First-principles data

gaseous Hacnac⁻, doublet, anion of: 4-methylamino-3-penten-2-one by ωB97X-D3(BJ) (remark: more diffuse functions might bind the anion more; the ion is at best metastable) => lowest net Hirshfeld charge on any CH<sub>3</sub> fragment -0.09 e, most positive Hirshfeld charge on a single CH<sub>3</sub> group -0.01 e, lowest Hirshfeld charge on any C atom not bonded to H -0.08 e, highest Hirshfeld atomic charge of any C without C–H bonds -0.03 e, Hirshfeld charge summed over the atoms of the NH moiety -0.12 e, Hirshfeld charge summed over the atoms of the CH moiety -0.18 e
gaseous nacnac⁻, singlet, anion of: the neutral radical of the N,N'-dimethyl-2,4-pentanediiminato ligand by ωB97X-D3(BJ) => lowest net Hirshfeld charge on any CH<sub>3</sub> fragment -0.04 e, most positive Hirshfeld charge on a single CH<sub>3</sub> group -0.03 e, lowest N Hirshfeld atomic charge -0.33 e, most positive nitrogen Hirshfeld atomic charge -0.29 e, lowest Hirshfeld charge on any C atom not bonded to H -0.01 e, highest Hirshfeld atomic charge of any C without C–H bonds 0.00 e
gaseous NHSiMe3⁻, singlet, anion of: trimethylsilylaminyl radical by ωB97X-D3(BJ) => lowest net Hirshfeld charge on any CH<sub>3</sub> fragment -0.22 e, most positive Hirshfeld charge on a single CH<sub>3</sub> group -0.20 e, Hirshfeld charge q(Si) 0.28 e, Hirshfeld charge summed over the atoms of the NH moiety -0.63 e
gaseous Hdmap⁺, doublet, cation of: 1-dimethylamino-2-propanol by ωB97X-D3(BJ) => lowest net Hirshfeld charge on any CH<sub>3</sub> fragment 0.09 e, most positive Hirshfeld charge on a single CH<sub>3</sub> group 0.28 e, Hirshfeld charge summed over the atoms of the CH moiety 0.10 e, Hirshfeld charge summed over the atoms of the OH moiety -0.02 e, Hirshfeld charge summed over the atoms of the CH<sub>2</sub> moiety 0.18 e, Hirshfeld charge q(N) 0.10 e
gaseous HiPr-amd⁺, doublet, cation of: N,N'-diisopropylacetamidine by ωB97X-D3(BJ) => lowest net Hirshfeld charge on any CH<sub>3</sub> fragment 0.07 e, most positive Hirshfeld charge on a single CH<sub>3</sub> group 0.19 e, partial charge (Hirshfeld) of the C not bound to any H 0.18 e, partial charge (Hirshfeld) of the N not bound to any H -0.04 e, Hirshfeld partial charge of each CH moiety 0.08 e, Hirshfeld charge summed over the atoms of the NH moiety 0.14 e
gaseous triaz⁺, singlet, cation of: the neutral radical of the 1,3-diisopropyltriazenido ligand by ωB97X-D3(BJ) => lowest net Hirshfeld charge on any CH<sub>3</sub> fragment 0.10 e, most positive Hirshfeld charge on a single CH<sub>3</sub> group 0.12 e, Hirshfeld partial charge of each CH moiety 0.14 e, lowest N Hirshfeld atomic charge 0.03 e, most positive nitrogen Hirshfeld atomic charge 0.23 e
gaseous CH2(SiMe3)2⁺, doublet, cation of: bis(trimethylsilyl)methane by ωB97X-D3(BJ) => lowest net Hirshfeld charge on any CH<sub>3</sub> fragment -0.01 e, most positive Hirshfeld charge on a single CH<sub>3</sub> group 0.04 e, Hirshfeld net atomic charge on each silicon 0.44 e, Hirshfeld charge summed over the atoms of the CH<sub>2</sub> moiety 0.05 e, min. Hirshfeld spin on one CH<sub>3</sub> group 0.00, maximum Hirshfeld spin on an individual CH<sub>3</sub> fragment 0.14
gaseous TMDSO⁺, doublet, cation of: 1,1,3,3-tetramethyldisiloxane by ωB97X-D3(BJ) => lowest net Hirshfeld charge on any CH<sub>3</sub> fragment -0.02 e, most positive Hirshfeld charge on a single CH<sub>3</sub> group 0.32 e, lowest net Hirshfeld charge on any SiH fragment 0.39 e, most positive Hirshfeld charge on a single SiH group 0.55 e, Hirshfeld charge q(O) -0.31 e, min. Hirshfeld spin on one CH<sub>3</sub> group 0.00